Computed values

With PBEsol on HSE06 geometries, we obtain for the Te$_{\mathrm{O}}$ defect in monoclinic ZrO$_2$ [P2$_1$/c] (charge -1, spin 1/2, on the O site with 3 Zr at a mean 2.09 Å, about C1 symmetry, nucleus: Zr with 7 O at 2.04 to 2.30 Å, 3.07 Å from the atom with the most spin) (remark: not checked against measurements) a ⁹¹Zr nuclear quadrupole coupling constant (NQCC) of 4.59 MHz.